NaInSi₂O₆ [C2/c], (001) surface, slab thickness = 7.7 Å | DFT-HSE06 | mean nearest-neighbour distance 1.721 angstrom | film thickness t from the outermost nuclear positions 7.647 angstrom | minimum interatomic distance 1.551 angstrom
Pd₃AuBi₆Sb₂ [R3̄], (0001) surface, slab thickness = 11.9 Å | DFT-r2SCAN | electron work function 4.24 eV
YTaN₂ [R3̄m] | PET-OMat-S (machine-learned potential) (remark: without LO-TO splitting) | highest Γ-point phonon frequency 502 cm⁻¹
MnCo [P3̄m1], (101̄0) surface, slab thickness = 4.2 Å | AM05 (remark: doubtful: it includes the strain energy of another functional's geometry) | surface energy γ 3.36 J m⁻²